First-principles data

SnMg2GeN4 (No. 7), neutral point defect V_Sn, 32 atoms per supercell / r2SCAN+D3(BJ) / net spin moment of the cell 4 μB / largest spin moment on one atom 0.585 μB
InGa2Sb3 (Cmc21), (110) surface, 13.0 Å film / HISS+SOC / ionization potential 4.91 eV